Relaxed structures from a DFT study of one impact of a neutral 25 eV Ar atom on Si(100)-(2×1), with one H on each dimer atom, after adding 5.1 HCl per nm²; incident along the normal, aimed at a point 0.1 Å from the highest Si atom, on a line that passes 1.65 Å from Cl 1.1 Å above the top and 0.10 Å from Si at the top

They can include metastable forms, forms that only their symmetry keeps from distorting, and reference structures, such as a clean host or a free molecule. Many lattices were held, and may come from another functional. Learned potentials proposed many of the starting structures, and made any amorphous part.

A slab (12 Cl, 60 H and 112 Si atoms), relaxed in r2SCAN with the first 64 atoms held:
184
Lattice="10.8715 10.8715 0 -10.8715 10.8715 0 0 0 26.3" pbc="T T F"
H 0.806 0.806 2.005
H 1.912 1.912 2.005
H -1.914 3.522 2
H 3.524 3.524 2.005
H -0.804 4.632 2
H 4.63 4.63 2.005
H -4.63 6.242 2.005
H 0.804 6.239 2
H 6.242 6.242 2.005
H -3.524 7.348 2.005
H 7.348 7.348 2.005
H 1.914 7.35 2
H -7.35 8.957 2
H -1.912 8.959 2.005
H 3.521 8.957 2
H 8.959 8.959 2.005
H -6.239 10.068 2
H -0.806 10.066 2.005
H 4.632 10.068 2
H 10.066 10.066 2.005
H -4.632 11.675 2
H 0.806 11.677 2.005
H 6.239 11.675 2
H -3.522 12.786 2
H 1.912 12.784 2.005
H 7.35 12.786 2
H -1.914 14.393 2
H 3.524 14.395 2.005
H -0.804 15.504 2
H 4.63 15.502 2.005
H 0.804 17.111 2
H 1.914 18.222 2
Si 0 0 2.928
Si -2.718 2.718 2.928
Si 2.718 2.718 2.928
Si -5.436 5.436 2.928
Si 0 5.436 2.928
Si 5.436 5.436 2.928
Si -8.154 8.154 2.928
Si -2.718 8.154 2.928
Si 2.718 8.154 2.928
Si 8.154 8.154 2.928
Si -5.436 10.872 2.928
Si 0 10.872 2.928
Si 5.436 10.872 2.928
Si -2.718 13.589 2.928
Si 2.718 13.589 2.928
Si 0 16.307 2.928
Si -1.359 1.359 4.287
Si -4.077 4.077 4.287
Si 1.359 4.077 4.287
Si -6.795 6.795 4.287
Si -1.359 6.795 4.287
Si 4.077 6.795 4.287
Si -9.513 9.513 4.287
Si -4.077 9.513 4.287
Si 1.359 9.513 4.287
Si 6.795 9.513 4.287
Si -6.795 12.231 4.287
Si -1.359 12.231 4.287
Si 4.077 12.231 4.287
Si -4.077 14.948 4.287
Si 1.359 14.948 4.287
Si -1.359 17.666 4.287
Si 0.019 2.699 5.609
Si -2.725 5.436 5.64
Si -5.458 8.177 5.609
Si 0.004 8.156 5.649
Si 5.414 8.177 5.609
Si -8.158 10.877 5.65
Si 2.713 10.877 5.65
Si 0.019 13.57 5.609
Si -2.725 16.308 5.64
Si 0.004 19.027 5.649
Si 2.724 5.429 5.671
Si -2.723 10.877 5.673
Si 8.149 10.877 5.673
Si -5.436 13.586 5.655
Si 5.436 13.586 5.655
Si 2.724 16.301 5.671
Si -1.334 4.036 6.937
Si -4.122 6.827 6.946
Si 6.75 6.827 6.946
Si -1.334 14.908 6.937
Si 1.36 1.371 7.008
Si 1.347 6.792 7.023
Si -6.793 9.519 6.998
Si -1.356 9.498 7.024
Si 4.079 9.519 6.998
Si 1.36 12.242 7.008
Si -4.081 12.255 7.048
Si 6.791 12.255 7.048
Si -6.77 14.94 7.044
Si 4.102 14.94 7.044
Si 1.347 17.664 7.023
Si -1.356 20.37 7.024
Si -0.037 5.396 8.329
Si -2.738 8.107 8.339
Si -0.037 16.268 8.329
Si -2.738 18.978 8.339
Si 0.005 0.008 8.363
Si 2.716 2.716 8.394
Si -2.676 2.752 8.377
Si -5.379 5.447 8.373
Si -8.124 8.137 8.357
Si 2.747 8.137 8.357
Si -5.438 10.862 8.383
Si 0.005 10.879 8.363
Si 5.433 10.862 8.383
Si -2.676 13.624 8.377
Si 2.716 13.587 8.394
Si -5.379 16.319 8.373
Si -1.838 6.297 9.547
Si -1.838 17.168 9.547
Si -3.548 4.579 9.605
Si -3.548 15.451 9.605
Si -1.344 1.366 9.746
Si 1.316 4.075 9.721
Si -6.761 6.776 9.736
Si 4.11 6.776 9.736
Si -9.5 9.5 9.669
Si -4.073 9.462 9.706
Si 1.372 9.5 9.669
Si 6.798 9.462 9.706
Si -6.831 12.187 9.739
Si -1.344 12.237 9.746
Si 4.041 12.187 9.739
Si 1.316 14.947 9.721
H 0.438 8.626 10.437
H 0.438 19.497 10.437
H -5.975 13.074 10.591
H 4.897 13.074 10.591
Si 2.462 5.674 10.99
H -1.475 6.662 10.95
Si -2.854 10.963 11.013
Si 8.017 10.963 11.013
Si 2.462 16.546 10.99
H -1.475 17.534 10.95
Si -0.214 2.93 11.075
Si -5.284 8.002 11.069
Si 5.588 8.002 11.07
Si -8.243 10.874 11.085
Si 2.628 10.874 11.085
Si -0.214 13.802 11.075
H 1.445 6.738 11.258
H 1.445 17.609 11.258
H -1.237 3.938 11.489
H -3.902 11.9 11.512
H 6.969 11.9 11.512
H -1.237 14.809 11.489
H -4.272 7.058 11.62
H 6.6 7.058 11.62
H -9.173 11.756 11.832
H 1.699 11.756 11.832
Si -4.105 4.309 11.876
Si -4.106 15.181 11.876
H -5.516 15.622 12.012
H 5.355 15.622 12.012
H -7.47 10.099 12.089
H 3.402 10.099 12.09
H -5.951 8.666 12.213
H 4.921 8.666 12.213
H 0.39 2.393 12.316
H 0.39 13.264 12.316
H -4.005 13.787 12.368
H 6.867 13.787 12.368
H -3.25 5.176 12.725
H -3.25 16.048 12.725
Cl -0.426 9.028 13.115
Si -2.069 10.244 13.096
Si 8.802 10.244 13.096
Cl -0.426 19.899 13.115
Si 2.759 4.975 13.202
Si 2.759 15.847 13.202
Cl -7.487 13.91 13.446
Cl 3.385 13.91 13.446
Cl 0.9 5.103 14.065
Cl -3.553 9.248 14.097
Cl 7.318 9.248 14.097
Cl 0.9 15.974 14.065
Cl -1.609 11.915 14.191
Cl 9.262 11.915 14.191
Cl 4.007 6.195 14.275
Cl 4.007 17.067 14.275

A slab after an impact (10 Cl, 60 H and 111 Si atoms), relaxed in r2SCAN with the first 64 atoms held:
181
Lattice="10.8715 10.8715 0 -10.8715 10.8715 0 0 0 26.3" pbc="T T F"
H 0.806 0.806 2.005
H 1.912 1.912 2.005
H -1.914 3.522 2
H 3.524 3.524 2.005
H -0.804 4.632 2
H 4.63 4.63 2.005
H -4.63 6.242 2.005
H 0.804 6.239 2
H 6.242 6.242 2.005
H -3.524 7.348 2.005
H 7.348 7.348 2.005
H 1.914 7.35 2
H -7.35 8.957 2
H -1.912 8.959 2.005
H 3.521 8.957 2
H 8.959 8.959 2.005
H -6.239 10.068 2
H -0.806 10.066 2.005
H 4.632 10.068 2
H 10.066 10.066 2.005
H -4.632 11.675 2
H 0.806 11.677 2.005
H 6.239 11.675 2
H -3.522 12.786 2
H 1.912 12.784 2.005
H 7.35 12.786 2
H -1.914 14.393 2
H 3.524 14.395 2.005
H -0.804 15.504 2
H 4.63 15.502 2.005
H 0.804 17.111 2
H 1.914 18.222 2
Si 0 0 2.928
Si -2.718 2.718 2.928
Si 2.718 2.718 2.928
Si -5.436 5.436 2.928
Si 0 5.436 2.928
Si 5.436 5.436 2.928
Si -8.154 8.154 2.928
Si -2.718 8.154 2.928
Si 2.718 8.154 2.928
Si 8.154 8.154 2.928
Si -5.436 10.872 2.928
Si 0 10.872 2.928
Si 5.436 10.872 2.928
Si -2.718 13.589 2.928
Si 2.718 13.589 2.928
Si 0 16.307 2.928
Si -1.359 1.359 4.287
Si -4.077 4.077 4.287
Si 1.359 4.077 4.287
Si -6.795 6.795 4.287
Si -1.359 6.795 4.287
Si 4.077 6.795 4.287
Si -9.513 9.513 4.287
Si -4.077 9.513 4.287
Si 1.359 9.513 4.287
Si 6.795 9.513 4.287
Si -6.795 12.231 4.287
Si -1.359 12.231 4.287
Si 4.077 12.231 4.287
Si -4.077 14.948 4.287
Si 1.359 14.948 4.287
Si -1.359 17.666 4.287
Si 0.05 2.68 5.625
Si -5.443 8.149 5.592
Si -0.042 8.205 5.583
Si 5.409 8.183 5.596
Si 2.702 10.893 5.63
Si 0.005 13.582 5.608
Si 5.453 13.579 5.642
Si -2.745 16.314 5.641
Si 0.022 19.005 5.638
Si -2.674 5.41 5.675
Si 2.713 5.431 5.678
Si -8.151 10.866 5.655
Si -2.743 10.904 5.658
Si 8.166 10.864 5.661
Si -5.471 13.611 5.674
Si 2.731 16.285 5.675
Si -4.107 6.811 6.937
Si 1.294 6.872 6.895
Si -1.364 14.908 6.94
Si -1.214 4.049 7.005
Si 6.703 6.818 6.954
Si -6.788 9.466 6.965
Si -1.387 9.514 6.988
Si 4.102 9.569 6.959
Si -9.489 12.224 7.037
Si -4.115 12.246 7.037
Si 1.353 12.249 6.997
Si 6.86 12.296 7.019
Si 4.131 14.925 7.039
Si 1.347 17.634 7.03
Si -1.337 20.346 6.997
Si 4.026 4.04 7.117
Si 2.676 8.217 8.213
Si -2.749 8.13 8.318
Si -5.408 10.764 8.332
Si -0.062 10.922 8.326
Si 5.504 10.883 8.314
Si -0.046 16.236 8.344
Si -2.714 18.938 8.288
Si 2.75 18.982 8.349
Si 0.003 21.715 8.35
Si -2.603 2.761 8.388
Si -5.356 5.43 8.375
Si 5.405 5.483 8.409
Si 0.02 5.568 8.354
Si 2.73 13.574 8.378
Si -2.742 13.65 8.365
Si -8.166 13.499 8.516
Si -1.848 6.353 9.509
Si -3.497 4.591 9.591
Si 3.613 6.568 9.578
Si 1.275 9.487 9.596
Si 6.86 9.465 9.607
Si -3.622 15.469 9.616
Si -1.859 17.142 9.552
Si -1.313 1.336 9.745
Si -6.746 6.76 9.73
Si -4.059 9.455 9.701
Si -6.766 12.067 9.678
Si 4.099 12.163 9.701
Si -1.398 12.269 9.714
Si 1.348 14.923 9.716
Si 1.367 20.341 9.658
Si 1.623 5.34 10.076
H 0.441 8.569 10.419
H 5.95 8.564 10.383
H 0.441 19.444 10.411
H -5.82 12.896 10.475
H 4.889 12.993 10.658
Si 2.186 3.241 10.76
H -1.511 6.735 10.912
Si 2.823 10.607 10.919
Si -5.21 7.932 11.048
Si 8.033 10.922 11.002
Si -2.91 11.028 11.008
Si 2.495 16.517 11.005
H -1.512 17.54 10.951
H 1.033 6.227 11.127
H 3.889 9.351 11.149
Si -8.128 10.734 11.061
Si 0.004 13.563 11.054
Si -0.058 2.688 11.199
H -0.918 3.916 11.33
H 1.471 17.574 11.273
H -4.168 6.946 11.454
H 6.959 11.825 11.507
H -3.942 12.013 11.458
Si 4.047 7.745 11.57
Si -3.94 4.281 11.877
H -7.308 9.789 11.862
H 0.864 12.66 11.874
Si -4.207 15.238 11.875
H -8.946 11.51 12.025
H -0.8 14.414 11.968
H -5.459 14.464 12.057
H 5.5 15.472 12.104
H 5.328 7.859 12.292
H -5.78 8.504 12.285
H 7.174 13.762 12.33
H -4.455 16.631 12.344
H 2.563 10.864 12.358
H -0.155 2.012 12.529
H -3.108 5.199 12.693
H -3.12 14.66 12.701
Cl 2.635 7.579 13.037
Cl -0.418 9.243 13.103
Si 8.767 10.06 13.06
Si -2.11 10.395 13.112
Si 2.811 15.825 13.222
Cl -0.159 20.327 13.181
Cl 3.416 13.877 13.461
Cl 7.631 8.433 13.601
Cl 0.974 15.972 14.123
Cl -3.536 9.365 14.157
Cl -1.677 12.102 14.163
Cl 4.091 17.031 14.269
Cl 8.478 11.497 14.487
